First-principles data

Compound & Space group & Method & Remark & Magnetic moment per atom [μB per atom] \\
\hline
Mg$_{13}$Sc$_{4}$Nd$_{3}$ & No. 99 & DFT-r2SCAN & 4f moments left out; the magnetic order is undecided & 0.12 \\